DFT results

transition-state theory on r2SCAN+rVV10 gives the reaction SiMe3(NMe2) → SiC4H12N* + CH3* (SiMe3(NMe2) = (dimethylamino)trimethylsilane) on clean, unfunctionalized surface of amorphous Al2O3 (1.11 nm² surface unit cell, gas-phase pressure of 10 Pa) (remark: this method missed its lab check on sticking probabilities; one patch of a glass that a learned potential made; with estimated vibrations) a log10 of the net rate per site in s⁻¹ at 150 °C, ignoring competing reactions of 0.9, a log10 of the net rate per site in s⁻¹ at 250 °C, ignoring competing reactions of 3.0, a log10 of the net rate per site in s⁻¹ at 350 °C, ignoring competing reactions of 3.8 and a log10 of the net rate per site in s⁻¹ at 450 °C, ignoring competing reactions of 3.0.
transition-state theory on rev-vdW-DF2//r2SCAN+rVV10 gives the reaction pyrrole → NC4H4* + H* (by N-H scission, opening one of the surface's Si-O bonds) on amorphous SiO2 film surface with an areal OH density of 4.1/nm² (1.45 nm² surface unit cell, gas-phase pressure of 10 Pa) (remark: this method missed its lab check on sticking probabilities; one patch of a glass that a learned potential made; the adsorbed and transition states count from slightly different forms of the surface; the product can fall back, so it assumes a further step that takes 1 s; the slab has a lower form; with estimated vibrations) a log10 of the net rate per site in s⁻¹ at 150 °C, ignoring competing reactions of -15.1, a log10 of the net rate per site in s⁻¹ at 250 °C, ignoring competing reactions of -14.2, a log10 of the net rate per site in s⁻¹ at 350 °C, ignoring competing reactions of -14.1 and a log10 of the net rate per site in s⁻¹ at 450 °C, ignoring competing reactions of -14.1.
transition-state theory on optB88-vdW//r2SCAN+rVV10 predicts that the reaction C2H3O2* + H* → AcOH at a full inhibitor layer of acetic acid (bound by AcOH + NH2* → C2H3O2* + NH3; 4.3 per nm²) on a-Si3N4 surface bearing 4.3 NH2 groups and 4.3 NH groups per nm² (slab cell with a surface area of 1.16 nm²) (remark: r2SCAN+rVV10 missed its lab check on layers' densities and losses; a higher saddle may lie on the way; its edge-sharing tetrahedra may be unusually reactive; one patch of a glass that a learned potential made; the loss may only thin the layer; the saddle may be that of another motion; the slab has a lower form) has a log10 of the net rate per site in s⁻¹ at 150 °C, ignoring competing reactions of -29.2, a log10 of the net rate per site in s⁻¹ at 250 °C, ignoring competing reactions of -20.1, a log10 of the net rate per site in s⁻¹ at 350 °C, ignoring competing reactions of -14.0 and a log10 of the net rate per site in s⁻¹ at 450 °C, ignoring competing reactions of -9.6.
transition-state theory on rev-vdW-DF2//r2SCAN+rVV10 predicts that the reaction [C4H9S]* + HfCpCl3 → Cl* + [C4H9S]Hf(C5H5)Cl2 (HfCpCl3 = trichloro(cyclopentadienyl)hafnium) at a full inhibitor layer of butanethiol (bound by BuSH → C4H9S* + ½ H2; 5.7 per nm²) on bare Ru(0001) (1.57 nm² cell, gas at 10 Pa) (remark: not checked against measurements; from a constrained structure, not a true saddle; the final products' energy is unknown; with estimated vibrations) has a log10 of the net rate per site in s⁻¹ at 150 °C, ignoring competing reactions of -52.0, a log10 of the net rate per site in s⁻¹ at 250 °C, ignoring competing reactions of -42.4 and a log10 of the net rate per site in s⁻¹ at 350 °C, ignoring competing reactions of -35.9.
transition-state theory on r2SCAN+rVV10 predicts that the reaction Hf(NEtMe)4 → C12H31HfN4* + H* (by C-H scission; Hf(NEtMe)4 = tetrakis(ethylmethylamido)hafnium) at a full inhibitor layer of ethanol (bound by EtOH → C2H5O* + ½ H2; 6.7 per nm²), less one molecule per cell, on clean W(110) (1.48 nm² surface unit cell, gas-phase pressure of 10 Pa) (remark: not checked against measurements; assumes that the H is carried off; the reference layer relaxed to a lower form; with estimated vibrations) has a log10 of the net rate per site in s⁻¹ at 150 °C, ignoring competing reactions of -17.0, a log10 of the net rate per site in s⁻¹ at 250 °C, ignoring competing reactions of -15.1 and a log10 of the net rate per site in s⁻¹ at 350 °C, ignoring competing reactions of -13.8.
transition-state theory on ωB97M-V//r2SCAN+rVV10 predicts that the reaction Hf(NEtMe)4 → HfC12H32N4(H)* (in which the surface's O-H bond parts, with what it took from the surface in brackets; Hf(NEtMe)4 = tetrakis(ethylmethylamido)hafnium) at a full inhibitor layer of butylphosphonic acid (bound by BuPO3H2 + OH* → PC4H10O3* + H2O; 3.3 per nm²), less one molecule per cell, on amorphous HfO2 with 6.7 OH per nm² (1.19 nm² cell, gas at 10 Pa) (remark: not checked against measurements; from a constrained structure, not a true saddle; one patch of a glass that a learned potential made; the product can fall back, so it assumes a further step that takes 1 s; with estimated vibrations) has a log10 of the net rate per site in s⁻¹ at 150 °C, ignoring competing reactions of 4.1, a log10 of the net rate per site in s⁻¹ at 250 °C, ignoring competing reactions of 0.8 and a log10 of the net rate per site in s⁻¹ at 350 °C, ignoring competing reactions of -2.6.
transition-state theory on rev-vdW-DF2//r2SCAN+rVV10 gives the reaction [C2H3O2]* + AlMe3 → Me* + [C2H3O2]AlMe2* (AlMe3 = trimethylaluminium) at a full inhibitor layer of acetic acid (bound by AcOH → C2H3O2* + ½ H2; 6.7 per nm²) on bare Cu(111) (1.48 nm² cell, gas at 10 Pa) (remark: not checked against measurements; from a constrained structure, not a true saddle; the product can fall back, so it assumes a further step that takes 1 s; the top may be a constrained point on the way into the layer; with estimated vibrations) a log10 of the net rate per site in s⁻¹ at 150 °C, ignoring competing reactions of -2.4, a log10 of the net rate per site in s⁻¹ at 250 °C, ignoring competing reactions of -2.0 and a log10 of the net rate per site in s⁻¹ at 350 °C, ignoring competing reactions of -2.3.
transition-state theory on HSE06-D3(BJ)//r2SCAN+rVV10 predicts that the reaction OH* + H2 → H* + H2O on native oxide of Co metal (wurtzite CoO(0001) model, 5.7 bridging OH groups per nm²) (1.40 nm² surface unit cell, gas-phase pressure of 10 Pa) (remark: r2SCAN+rVV10 missed its lab check on barriers; with estimated vibrations) has a log10 of the net rate per site in s⁻¹ at 150 °C, ignoring competing reactions of -9.8, a log10 of the net rate per site in s⁻¹ at 250 °C, ignoring competing reactions of -6.7, a log10 of the net rate per site in s⁻¹ at 350 °C, ignoring competing reactions of -4.7 and a log10 of the net rate per site in s⁻¹ at 450 °C, ignoring competing reactions of -3.2.